Simulation summary

compound & symmetry & method & transverse speed of sound in a polycrystal [km/s] & elastic Debye temperature [K] \\
\hline
monoclinic PbCd$_5$S$_6$ & C2/m & r²SCAN & 2.329 & 279.8 \\